Calculated properties

Q: What does PBEsol give for tetragonal Ca3Al2O6 (tricalcium aluminate) (I4/mmm) (remark: without LO-TO splitting)?
A: The ω_max(Γ) is 760 cm^-1.

Q: What does PET-OMat-S (machine-learned potential) give for tetragonal Ga4As2BiP (I-4) (-0.8% biaxial strain in the (110) plane) (remark: without LO-TO splitting)?
A: The ω_max(Γ) is 314 cm^-1.

Task: estimate the PBEsol result for tetragonal B4P2AsSb (P-4m2) (remark: without LO-TO splitting).
Answer: ω_max(Γ) 744 cm^-1

Q: What does HSE06 give for tetragonal LaRhAs (I4_1md) (-1.5% biaxial strain in the (001) plane) (remark: without LO-TO splitting)?
A: The ω_max(Γ) is 248 cm^-1.

Q: What does MACE-MPA-0 (machine-learned potential) give for Lu3As2S (P-3m1) (remark: without LO-TO splitting)?
A: The ω_max(Γ) is 243 cm^-1.

Task: estimate the PBEsol result for tetragonal Pb3SnSeTe3 (P4/mmm) (+2% biaxial strain in the (001) plane) (remark: without LO-TO splitting).
Answer: ω_max(Γ) 120 cm^-1

Task: estimate the r²SCAN result for Pt6AuBi (Fm-3m) (remark: without LO-TO splitting).
Answer: ω_max(Γ) 164 cm^-1

Q: What does GAM give for rhombohedral In3Al2PSb4 (R3m) (+3% biaxial strain in the (0001) plane) (remark: without LO-TO splitting)?
A: The ω_max(Γ) is 403 cm^-1.

Q: What does r²SCAN give for monoclinic Cu2CdSiSSe3 (Cm) (remark: without LO-TO splitting)?
A: The ω_max(Γ) is 461 cm^-1.

Q: What does PET-OMat-S+D3(BJ) (machine-learned potential) give for β-selenium(IV) oxide (-1.6% biaxial strain in the (001) plane) (remark: without LO-TO splitting)?
A: The ω_max(Γ) is 883 cm^-1.

Q: What does PBEsol give for hexagonal Hf2Al (P-62m) (remark: without LO-TO splitting)?
A: The ω_max(Γ) is 324 cm^-1.

Q: What does PET-OMAD-S (machine-learned potential) give for cubic NbCo2Cu (Fm-3m) (-1.5% biaxial strain in the (001) plane) (remark: without LO-TO splitting)?
A: The ω_max(Γ) is 241 cm^-1.